DFT results

Calculations on an unsupported (101) nanosheet comprising 8 cationic layers of orthorhombic Pca21-HfO2 (polarization along c, 2 F⁻ adsorbed on the positive surface and 2 O replaced by F on the negative surface per 36 Å² cell) with PBEsol on r²SCAN+rVV10 geometries (remark: not checked against measurements; includes the effect of the field from its faces' net charge; the bare film is only metastable; it may have no barrier to the lower form; only metastable) yield a ΔE per added surface charge pair vs. the bare slab (HF consumed, H2O released, ΔE < 0 is favorable) of -2.723 eV.
With PBEsol on r²SCAN+rVV10 geometries, we obtain for a freestanding (100)-oriented antipolar Pbca Hf0.5Zr0.5O2 thin film with a thickness of 6 cation layers (indexed with a = 10.0 Å, b = 5.2 Å, c = 5.1 Å, Hf and Zr on alternating planes, each surface with 2 added O in peroxide form per 27 Å²) (remark: not checked against measurements; the bare film is only metastable) an oxygen adsorption energy E_ads per adatom in the peroxo configuration, with respect to the clean film and O2 (exothermic if negative) of 0.039 eV.
With one-shot HSE06 on r²SCAN+rVV10 orbitals and geometries, we obtain for a free-standing (001) slab of tetragonal (P42/nmc) ZrO2 with 6 cation layers (indexed with a = 3.6 Å, b = 3.6 Å, c = 5.2 Å, O adatoms in a peroxo configuration, 2 per 26 Å² cell on each face) (remark: not checked against measurements; the bare film is only metastable) an oxygen adsorption energy E_ads per adatom in the peroxo configuration, with respect to the clean film and O2 (exothermic if negative) of 0.585 eV and an ionisation potential shift relative to the clean slab (measured from the bulk valence band maximum, averaged over the two faces) of 0.22 eV.